DFT results

As measured, SnP (GeP type, tetragonal, I4mm) has a density of 5.68 g/cm³ (high-pressure phase quenched to ambient, powder X-ray diffraction). Calculations on SnP (P-3m1, trigonal) with r²SCAN yield a theoretical density of 4.89 g/cm3, a formation energy with respect to competing phases of 60 meV per atom, a cohesive energy of 3.32 eV atom⁻¹ and a density of states at the Fermi level of 0.16 per eV per atom. With HSE06, we obtain for LuAuSi (F-43m, cubic) a calculated minimum direct energy gap of 1.38 eV. With r²SCAN, we obtain for a (110) slab of Mg5Ag2Sb4 (P-42m, tetragonal) a surface energy γ of 0.5 J m⁻². In experiments on PbTe (Fm-3m), the smallest direct gap is 0.32 eV (rocksalt, 300 K, direct). Calculations on rock-salt PbTe (Fm-3m, cubic) with HSE06 yield a calculated minimum direct energy gap of 1.15 eV.